Q: What does DFT (r2SCAN) give for triclinic LaHgMo<sub>2</sub>O<sub>8</sub> (space group P-1, No. 2)?
A: The crystal density is 4.95 g/cm³, the formation energy with respect to competing phases is 12 meV/atom and the cohesion energy is 5.53 eV/atom.

Task: estimate the r2SCAN+rVV10 result for trigonal ZrTeSe (space group P-3m1, No. 164).
Answer: crystal density 5.86 g/cm³, formation energy with respect to competing phases 13 meV/atom, cohesion energy 5.03 eV/atom and electronic density of states at the Fermi level N(E<sub>F</sub>) 0.20 per eV per atom

Q: What does DFT (r2SCAN) give for BaPtGe3 (space group I4mm)?
A: The crystal density is 8.44 g/cm³, the formation energy with respect to competing phases is -60 meV/atom, the cohesion energy is 4.55 eV/atom and the electronic density of states at the Fermi level N(E<sub>F</sub>) is 0.31 per eV per atom.

Task: estimate the r2SCAN+rVV10 result for Sr2H3I (space group P-3m1).
Answer: crystal density 4.33 g/cm³, formation energy with respect to competing phases -3 meV/atom and cohesion energy 3.10 eV/atom

Task: estimate the DFT (r2SCAN) result for orthorhombic CsScHf<sub>2</sub>O<sub>6</sub> (space group Imm2, No. 44).
Answer: crystal density 6.21 g/cm³ and cohesion energy 6.92 eV/atom

Q: What does r2SCAN+rVV10 give for monoclinic PdGe<sub>2</sub>Se<sub>2</sub>S<sub>2</sub> (space group P2/m, No. 10)?
A: The crystal density is 4.83 g/cm³, the formation energy with respect to competing phases is 38 meV/atom and the cohesion energy is 3.80 eV/atom.

Task: estimate the r2SCAN+rVV10 result for trigonal RbAu<sub>3</sub>Se<sub>2</sub> (space group P-3m1, No. 164).
Answer: crystal density 8.29 g/cm³, formation energy with respect to competing phases 24 meV/atom and cohesion energy 3.38 eV/atom

Task: estimate the DFT (r2SCAN) result for hexagonal KSr<sub>2</sub>Cu<sub>2</sub>I<sub>2</sub> (space group P-6m2, No. 187).
Answer: crystal density 4.33 g/cm³, formation energy with respect to competing phases 31 meV/atom, cohesion energy 3.04 eV/atom and electronic density of states at the Fermi level N(E<sub>F</sub>) 0.30 per eV per atom

Q: What does optB86b-vdW give for orthorhombic SbSeCl (space group Pnma, No. 62)?
A: The crystal density is 4.81 g/cm³.

Task: estimate the DFT (r2SCAN) result for La6B2C3Br3 (space group P2/m).
Answer: crystal density 5.72 g/cm³, formation energy with respect to competing phases -13 meV/atom, cohesion energy 5.57 eV/atom and electronic density of states at the Fermi level N(E<sub>F</sub>) 0.30 per eV per atom

Q: What does DFT (r2SCAN) give for rhombohedral Ba<sub>3</sub>Pb<sub>5</sub>S<sub>8</sub> (space group R3m, No. 160)?
A: The crystal density is 6.01 g/cm³, the formation energy with respect to competing phases is 18 meV/atom and the cohesion energy is 4.05 eV/atom.

Q: What does DFT (r2SCAN) give for Zr2Re (space group I4/mmm)?
A: The crystal density is 10.20 g/cm³, the formation energy with respect to competing phases is 46 meV/atom, the cohesion energy is 6.49 eV/atom and the electronic density of states at the Fermi level N(E<sub>F</sub>) is 0.45 per eV per atom.

Q: What does r2SCAN+rVV10 give for trigonal CsBe<sub>2</sub>Cl<sub>5</sub> (space group P31m, No. 157)?
A: The crystal density is 2.84 g/cm³, the formation energy with respect to competing phases is -3 meV/atom and the cohesion energy is 3.81 eV/atom.

Q: What does DFT (PBE) give for tetragonal Ir<sub>2</sub>Pt<sub>3</sub>Al<sub>2</sub>P (space group P-42m, No. 111)?
A: The crystal density is 14.72 g/cm³, the formation energy with respect to competing phases is 194 meV/atom, the cohesion energy is 5.75 eV/atom and the electronic density of states at the Fermi level N(E<sub>F</sub>) is 0.48 per eV per atom.

Q: What does DFT (r2SCAN) give for YbGa3 (space group P63/mmc)?
A: The crystal density is 8.38 g/cm³, the formation energy with respect to competing phases is 30 meV/atom, the cohesion energy is 3.12 eV/atom and the electronic density of states at the Fermi level N(E<sub>F</sub>) is 0.72 per eV per atom.

Q: What does DFT (r2SCAN) give for cubic IrPdBe<sub>2</sub> (space group Fm-3m, No. 225)?
A: The crystal density is 12.09 g/cm³, the formation energy with respect to competing phases is 40 meV/atom, the cohesion energy is 5.31 eV/atom and the electronic density of states at the Fermi level N(E<sub>F</sub>) is 0.20 per eV per atom.